Simulation summary

At the r2SCAN+rVV10 level, one Sb atom on a perfect hexagonal SiO2 bilayer sheet without a substrate (at its landing site) shows an atoms-in-molecules (AIM) charge on Sb of 0.04 e, a Sb magnetic moment (Hirshfeld) of 2.86 μ_B, a total magnetisation of 3 μ_B, a r_min(Sb–O) of 3.92 Å and a r_min(Sb–Si) of 4.61 Å.
At the DFT (r2SCAN) level, Sb on Si's site at the stacking fault on (110) in MoSi2 [I4/mmm] (with a shift of 1/4[1-11]) shows a QTAIM charge of Sb in the site adjacent to the fault plane of -0.05 e, a shortest interatomic distance from Sb at the site adjacent to the fault plane (closest site) of 2.643 Å, a QTAIM charge of Sb at a site remote from the fault of -0.04 e, a shortest interatomic distance to Sb at a site far from the fault of 2.641 Å and a defect relaxation volume away from the fault, in the bulk-like region of 9.5 Å^3.